Computed values

compound & space group & system & theory & remark & equilibrium E$_a$ for Ru-vacancy-assisted diffusion from the ground-state site, Ru-rich [eV] & activation energy for Al-vacancy-mediated diffusion at equilibrium under Ru-rich conditions, referenced to the most stable site [eV] & activation energy for Ru-vacancy-mediated diffusion at equilibrium under Al-rich conditions, referenced to the most stable site [eV] & equilibrium E$_a$ for Al-vacancy-assisted diffusion from the ground-state site, Al-rich [eV] \\
\hline
cubic RuAl & Pm-3m & solute Co atoms, Δμ$_i$ ≤ 0 and vacancy E$_f$ ≥ 0 as the only bounds on the rich limits, no limits from other compounds & RPBE on r2SCAN geometries & the same calculation in r2SCAN missed its lab check; this route is in doubt & 3.67 & 5.65 & 2.41 & 9.45 \\